Simulation summary

| Crystal | Symmetry | Case | experiment | Theory | Remark | Result |
|---|---|---|---|---|---|---|
| ordered GaSe$_{0.75}$S$_{1.25}$ | P1, #1 | +2.4% biaxial strain in the (001) plane, other dimensions held | - | r2SCAN meta-GGA | - | average nearest-neighbour interatomic distance 2.275 Å; min. Ga–1NN distance 2.199 Å; maximum distance from Ga to its first-shell neighbors 2.497 Å |
| ReCsCl$_{6}$ | R-3, #148 | - | - | r2SCAN+D3(BJ)-ATM | - | enthalpy of formation -1.30 eV/atom |
| Rh$_{5}$W$_{3}$ | Amm2, #38 | at 3 GPa | - | v2-sregTM | - | mean density of states in a window of roughly ±0.2 eV centred on E$_{F}$ 0.790 states/eV per atom |
| NbZnPt2 | P4/mmm | - | - | r2SCAN meta-GGA | - | lattice parameter a 3.966 Å; lattice parameter c 3.939 Å; density 14.70 g/cm^3; average nearest-neighbour interatomic distance 2.795 Å |
| ordered Ga$_{0.25}$Al$_{0.75}$N | P-4m2, #115 | -1% biaxial strain in the (100) plane | - | DFT (PBEsol) | - | V/N 10.5 Å3/atom |
| TiW2NbC2 | Pm | - | - | r2SCAN+rVV10 | - | V/N 12.8 Å3/atom |
| Mg$_{2}$Sr$_{2}$SiGe | P4mm, #99 | -0.75% uniaxial strain along [110] | - | HSE06 hybrid DFT | without LO-TO splitting | highest Γ-point phonon frequency 301 1/cm |
| Ti2GeC | R-3m | - | Ti2GeC (P63/mmc): band gap 0 eV (a metal, no gap) | HSE06 hybrid DFT | - | calculated bandgap energy 0.00 eV |